Task: estimate the r2SCAN+rVV10 result for a free-standing (111) film of 5 cation layers cut from polar orthorhombic (Pca21) ZrO2 (polar axis c, bare) (remark: not checked against measurements; the k-mesh can miss a band edge).
Answer: electron affinity E_vac − E_C (bulk E_C, surface with positive bound polarization charge) 2.34 eV and electron affinity of the P− face measured from the bulk E_C 3.78 eV

Q: What does one-shot HSE06 on r2SCAN+rVV10 orbitals and geometries give for a free-standing (101) film of 8 cation layers cut from non-polar orthorhombic (Pbcn) HfO2 (indexed on a 4.9 × 5.7 × 5.2 Å cell, with 3 H2O taken up on each face per 41 Å² cell) (remark: not checked against measurements; sensitive to the arrangement of H; the k-mesh can miss a band edge)?
A: The average bulk-based EA of the two surfaces is 1.03 eV.